compound, space group, system, experimental value, theory, remark, CBM depth below vacuum [eV]
Sn3H, -, "sheet, with F for the outermost H", -, HSE06, "doubtful: the k-points may have missed a band edge, or a crossing of bands", 7.1
I6 Pb1 Sn1, R3, "nanosheet, layer count 2", -, r²SCAN+D3(BJ), -, 5.3
NaBiF4, R-3m, "(11-20) surface, 4.0 Å film", -, rSCAN, -, 2.1
Cr1 Mg1 O4(110) slab, I4₁/amd, thickness t = 9.4 Å, -, r²SCAN, doubtful, 6.0
Al1 Ga2 In2 Sb5(112̄0) slab, R3m, thickness t = 4.5 Å, -, HSE06, -, 3.6
ordered Ge₀.₅Si₀.₅O₂(001) slab, P2₁, thickness t = 21.1 Å, -, HSE06@PBE, -, 4.7
ordered ZnSe₀.₂Te₀.₈(100) slab, I4̄, thickness t = 14.2 Å, -, PBE, -, 3.9
Cd1 Sb1(001) slab, Pbca, thickness t = 4.3 Å, -, r²SCAN, -, 3.4
Al2 B1 In1 P4(112̄0) slab, P3m1, thickness t = 3.8 Å, -, PBEsol, -, 3.9
Mg2 O4 Sn1(100) slab, Pbam, thickness t = 5.2 Å, -, PBE, -, 4.6
alpha-Al₂O₃(0001) slab, -, thickness t = 8.8 Å, Al2O3 (amorphous): electron affinity = 3 eV, PBEsol+D3(BJ), -, 1.8
Bi2SSeTe, R3m, "sheet, 2 layers", -, HSE06@PBE, doubtful, 5.1